First-principles data

Compound, Symmetry, System, Functional, Result
AuCaAs(11-20) slab, "P-6m2, No. 187", 6.5 Å thick film, r2SCAN meta-GGA, specific surface energy 0.83 J m-2
PtSnO4, "C2/m, No. 12", "2D sheet, 2-layer", r²SCAN+rVV10, conduction band minimum below the vacuum level 5.16 eV